Calculated properties

Q: What does SevenNet-l3i5 (machine-learned potential) give for Al6GaBP8 [F-43m]?
A: The polycrystalline longitudinal elastic wave velocity vl is 7.731 km s⁻¹, the vt (polycrystal) is 4.235 km s⁻¹ and the Debye temperature ΘD from the average sound velocity is 524.7 K.

Experimentally, C (Fd-3m) has a longitudinal speed of sound of 17.5 km/s (diamond), a transverse speed of sound of 12.3 km/s (diamond, derived from measured elastic constants) and a Debye temperature of 2240 K (diamond).
Task: estimate the WC result for cubic diamond (C).
Answer: polycrystalline longitudinal elastic wave velocity vl 17.95 km s⁻¹, vt (polycrystal) 12.14 km s⁻¹ and Debye temperature ΘD from the average sound velocity 2202 K

In experiments on NaCl (Fm-3m), the longitudinal speed of sound is 4.63 km/s (298 K), the transverse speed of sound is 2.628 km/s (halite) and the Debye temperature is 308 K (calorimetric, from low-temperature specific heat).
Q: What does MACE-MPA-0 (machine-learned potential) give for rock-salt NaCl [Fm-3m]?
A: The polycrystalline longitudinal elastic wave velocity vl is 4.347 km s⁻¹, the vt (polycrystal) is 2.588 km s⁻¹ and the Debye temperature ΘD from the average sound velocity is 298.6 K.

Q: What does DFT (PBE) give for ordered Ga0.6Al0.4P0.8As0.2 [Imm2, #44]?
A: The polycrystalline longitudinal elastic wave velocity vl is 6.230 km s⁻¹, the vt (polycrystal) is 3.641 km s⁻¹ and the Debye temperature ΘD from the average sound velocity is 433.1 K.